Computed values

[HSE06] wurtzite GaN, interstitial Rh, energetically preferred configuration in each charge state (remark: not checked against measurements): lowest principal value of the elastic dipole (positive if it expands the crystal) (charge +1, Fermi level at the valence band top) = 15.0 eV, middle principal value of the elastic dipole (positive if it expands the crystal) (charge +1, Fermi level at the valence band top) = 23.4 eV, highest principal value of the elastic dipole (positive if it expands the crystal) (charge +1, Fermi level at the valence band top) = 23.4 eV
[DD-r²SCAN] 4H-SiC (P63mc), interstitial Mo, energetically preferred configuration in each charge state (remark: not checked against measurements): lowest principal value of the elastic dipole (positive if it expands the crystal) (charge 0) = 8.2 eV, middle principal value of the elastic dipole (positive if it expands the crystal) (charge 0) = 27.6 eV, highest principal value of the elastic dipole (positive if it expands the crystal) (charge 0) = 27.6 eV
[r²SCAN] L12 Al3Sc (Pm-3m), Pd-for-Sc substitution (remark: not checked against measurements): lowest principal value of the elastic dipole (positive if it expands the crystal) = -1.9 eV, middle principal value of the elastic dipole (positive if it expands the crystal) = -1.9 eV, highest principal value of the elastic dipole (positive if it expands the crystal) = 1.3 eV
[HSE06] baddeleyite-type HfO2, O vacancy, energetically preferred configuration in each charge state (remark: not checked against measurements): lowest principal value of the elastic dipole (positive if it expands the crystal) (charge +2, Fermi level at the valence band top) = -5.3 eV, middle principal value of the elastic dipole (positive if it expands the crystal) (charge +2, Fermi level at the valence band top) = 3.1 eV, highest principal value of the elastic dipole (positive if it expands the crystal) (charge +2, Fermi level at the valence band top) = 5.5 eV
[DD-r²SCAN] diamond cubic Si (Fd-3m), substitutional Cu impurity, energetically preferred configuration in each charge state (remark: the spin is unsure): lowest principal value of the elastic dipole (positive if it expands the crystal) (charge -1, Fermi level at the valence band top) = -11.3 eV, middle principal value of the elastic dipole (positive if it expands the crystal) (charge -1, Fermi level at the valence band top) = 1.6 eV, highest principal value of the elastic dipole (positive if it expands the crystal) (charge -1, Fermi level at the valence band top) = 1.6 eV
[PBEsol] alpha-Al2O3 (R-3c), interstitial S, lowest-energy state along the hop path (remark: a rival form or path lies close; not checked against measurements): lowest principal value of the elastic dipole (positive if it expands the crystal) (charge -2, Fermi level at the valence band top) = 21.2 eV, middle principal value of the elastic dipole (positive if it expands the crystal) (charge -2, Fermi level at the valence band top) = 41.2 eV, highest principal value of the elastic dipole (positive if it expands the crystal) (charge -2, Fermi level at the valence band top) = 52.2 eV
[r²SCAN] Hf1 O4 Si1 (I41/amd), interstitial N, lowest-energy state along the hop path (remark: a rival form or path lies close; not checked against measurements): lowest principal value of the elastic dipole (positive if it expands the crystal) (charge -3, Fermi level at the valence band top) = 4.7 eV, middle principal value of the elastic dipole (positive if it expands the crystal) (charge -3, Fermi level at the valence band top) = 7.0 eV, highest principal value of the elastic dipole (positive if it expands the crystal) (charge -3, Fermi level at the valence band top) = 19.9 eV
[r²SCAN] β-Si3N4 (P63/m), Se-for-N substitution, energetically preferred configuration in each charge state (remark: not checked against measurements): lowest principal value of the elastic dipole (positive if it expands the crystal) (charge -3, Fermi level at the valence band top) = -4.0 eV, middle principal value of the elastic dipole (positive if it expands the crystal) (charge -3, Fermi level at the valence band top) = 2.9 eV, highest principal value of the elastic dipole (positive if it expands the crystal) (charge -3, Fermi level at the valence band top) = 25.2 eV